| Formula | System | Method | Remark | Result |
|---|---|---|---|---|
| bare C54-TiSi2(001) | C atom (bonded to H, 2 C and Mg; one of 6 alike) of intact adsorbed MgCp2, coverage 0.64 per nm² | r2SCAN ΔSCF on r2SCAN+rVV10 geometries | not checked against measurements; the thin slab distorts; the surface is metastable, as it has a lower form; partly dissociated, with a bond stretched by over 18%; a charge-transfer final state, so the main line may lie higher | core-level C 1s binding-energy shift (relative to C bonded to H, 2 C and Mg in gaseous MgCp2, after adding the adsorbate-free surface's work function) -1.46 eV; final-state (screening) part of the C 1s shift (relative to C bonded to H, 2 C and Mg in gaseous MgCp2, after adding the adsorbate-free surface's work function) -1.84 eV |
| Al2O3(0001) (α phase, clean surface) | C atom (bonded to 3 H and C; 2.9 Å above the adsorbate-free surface's top heavy atom) of intact adsorbed AlEt3, adsorbed at an areal density of 0.73/nm² | PBEsol ΔSCF on r2SCAN+rVV10 geometries | not checked against measurements; at best metastable, as a reacted form is lower | ΔBE(C 1s) vs. C bonded to 3 H and C in AlEt3(g) -0.65 eV |
| SiO2/4H-SiC (polar faces, model 4) | C atom (bonded to 1 N at 1.57 Å and 3 Si at 1.93 to 1.96 Å; bonded to the added N; 1.3 Å into the 4H-SiC from the interface at the Si face (0001) of 4H-SiC) at a C dangling bond (backed by three C, a C on a Si site of the top layer) with N in place of the C (charge 0; 0.9 Å into the 4H-SiC from the interface at the Si face (0001) of 4H-SiC) in a stack | PBEsol ΔSCF on HSE06 geometries | atoms' shifts narrowly missed their lab check; one small model of the interface | ΔE_B(C 1s) relative to the mean E_B inside the 4H-SiC without the defect 1.31 eV; C 1s ΔBE (initial-state part, ref. mean BE inside 4H-SiC without the defect) 1.29 eV; final-state (FS) part of the carbon 1s photoemission line shift from the interior average of the 4H-SiC in the absence of the defect 0.02 eV |
| α-cristobalite SiO2(101) with 4.9 single silanols per nm² | C atom (in a molecule with no bond to the surface; bonded to 3 H and C; one of 4 alike) of intact adsorbed SiH2(NEt2)2, coverage 0.61 per nm² | PBEsol ΔSCF on r2SCAN+rVV10 geometries | not checked against measurements | core-level C 1s binding-energy shift (relative to C bonded to 3 H and C in gaseous SiH2(NEt2)2) 0.33 eV |
| clean (0001) surface of ruthenium | C atom (bonded to 3 H and C) of intact adsorbed BuNH2, adsorbed at an areal density of 0.99/nm² | PBEsol ΔSCF on r2SCAN+rVV10 geometries | not checked against measurements | core-level C 1s binding-energy shift (relative to C bonded to 3 H and C in gaseous BuNH2, after adding the adsorbate-free surface's work function) -0.97 eV |
| hydroxylated (-111) face of monoclinic-phase HfO2 bearing 2.3 terminal and 2.3 bridging OH groups per square nanometer | C atom (bonded to 2 H, O and C) of intact adsorbed SiMe3(OEt), adsorbed at an areal density of 0.76/nm² | r2SCAN ΔSCF on r2SCAN+rVV10 geometries | not checked against measurements | core-level C 1s binding-energy shift (relative to C bonded to 2 H, O and C in gaseous SiMe3(OEt)) -0.39 eV; initial-state part of the C 1s shift (relative to C bonded to 2 H, O and C in gaseous SiMe3(OEt)) 0.82 eV; final-state (screening) part of the C 1s shift (relative to C bonded to 2 H, O and C in gaseous SiMe3(OEt)) -1.21 eV |
| bare amorphous InGaZnO4 | C atom (in C5H5Mg; bonded to H, 2 C and Mg; one of 3 alike) of reacted MgCp2 (split into C5H5Mg (on O and Zn) and C5H5 (on In)), coverage 0.86 per nm² | r2SCAN ΔSCF on r2SCAN+rVV10 geometries | not checked against measurements; one small patch, and a learned potential made the glass; other products may be lower | C 1s binding energy minus that of C bonded to H, 2 C and Mg in gaseous MgCp2 0.13 eV; initial-state part of the C 1s shift (relative to C bonded to H, 2 C and Mg in gaseous MgCp2) 1.25 eV; final-state (screening) part of the C 1s shift (relative to C bonded to H, 2 C and Mg in gaseous MgCp2) -1.12 eV |
| bare Si(100) p(2×2) surface with tilted dimers | C atom (bonded to H, 2 C and Ru; one of 9 alike) of intact adsorbed RuCp2, adsorbed at an areal density of 0.85/nm² | r2SCAN ΔSCF on r2SCAN+rVV10 geometries | not checked against measurements; partly dissociated, with a bond stretched by over 18% | core-level C 1s binding-energy shift (relative to C bonded to H, 2 C and Ru in gaseous RuCp2) -0.05 eV; initial-state part of the C 1s shift (relative to C bonded to H, 2 C and Ru in gaseous RuCp2) 1.54 eV; final-state (screening) part of the C 1s shift (relative to C bonded to H, 2 C and Ru in gaseous RuCp2) -1.59 eV |
| fully oxygen-covered TiN(111), with the O adatoms extending the N sublattice and a third of them carrying H | C atom (in C6H19N2Si, which has no bond to the surface; bonded to 3 H and N; C-N 1.49 Å; one of 3 alike) of reacted SiMe2(NMe2)2 (turned into C6H19N2Si (with H from the slab, with no bond to the surface)), adsorbed at an areal density of 1.08/nm² | r2SCAN ΔSCF on r2SCAN+rVV10 geometries | not checked against measurements; an idealized termination; other products may be lower; the hole is probably overscreened in this small cell; a charge-transfer final state, so the main line may lie higher | binding-energy shift ΔE_B of the C 1s level from that of C bound to 3 H and N in gaseous (CH3)2Si[N(CH3)2]2 after addition of the adsorbate-free surface's work function φ 0.00 eV; final-state (screening) part of the C 1s shift (relative to C bonded to 3 H and N in gaseous SiMe2(NMe2)2, after adding the adsorbate-free surface's work function) -1.56 eV |
| Ir(111)-(2×2) with 0.25 ML of O in fcc sites | C atom (in C5MoO5; bonded to O, and to O and Ir of the surface) of reacted Mo(CO)6 (split into C5MoO5 (on Ir and O) and CO (on Ir)), adsorbed at an areal density of 0.98/nm² | RPBE ΔSCF on r2SCAN+rVV10 geometries | not checked against measurements; other products may be lower | chemical shift ΔE_b of the C 1s photoelectron line after adding the work function of the surface without adsorbates, taking C attached to O and Mo in gas-phase Mo hexacarbonyl as zero -0.99 eV |
| NH2- and NH-covered beta-phase Si3N4(0001) (6.0 and 6.0 per nm², respectively) | C atom (in C7H14HfN3; bonded to 3 H and N; one of 2 alike) of the adsorbed product of the step N-Hf(C5H5)(NMe2)2* + N2H4 → N-Hf(C5H5)(NMe2)(NHNH2)* + HNMe2 (earlier: HfCp(NMe2)3 binds at N-H and loses NMe2 as HNMe2), adsorbed at an areal density of 0.67/nm² | HSE06 ΔSCF on r2SCAN+rVV10 geometries | not checked against measurements; the product may have lower forms | C 1s core-level shift relative to C bonded to 3 H and one N in gas-phase CpHf(NMe2)3 -1.14 eV |
| clean (110) surface of molybdenum | C atom (bonded to 3 H and C) of intact adsorbed acetic acid, adsorbed at an areal density of 0.89/nm² | PBEsol ΔSCF on r2SCAN+rVV10 geometries | not checked against measurements | C 1s XPS chemical shift vs. C bonded to 3 H and C in AcOH vapor with the adsorbate-free substrate's work function added -1.75 eV |